| Compound | Symmetry | Functional | Result |
|---|---|---|---|
| ZrCuGe | Pnma, No. 62 | r²SCAN | total magnetic moment per atom 0.00 μB/atom |
| rubidium hexafluoroarsenate | R-3, No. 148 | diffusion Monte Carlo on cohesion (with LDA's fixed nodes) | DMC cohesive energy 3.82 eV/atom |